Calculated properties

an isolated neutral Be–Mn atom pair (lowest electronic state found, spin-unrestricted) was studied in scalar-relativistic r2SCAN, where its net number of unpaired spins (0.35 Å apart) equals 1, its net number of unpaired spins (0.4 Å apart) equals 1, its net number of unpaired spins (0.45 Å apart) equals 1, its net number of unpaired spins (0.5 Å apart) equals 1, its net number of unpaired spins (0.6 Å apart) equals 1 and its net number of unpaired spins (0.7 Å apart) equals 1.

Within GGA-PBEsol, the band of the symmetric C-H stretch of CH3 bonded to N (the lower in wavenumber of 2 such; 3 modes per cell) at the reacting site after the step Hf(NEtMe)4 → Hf(NEtMe)3* + NEtMe* on clean Si(100)-p(2×2) with buckled dimers (1.2 nm² cell) (remark: the product may have lower forms) is found to have a mean length of the stretching bonds of 1.112 Å.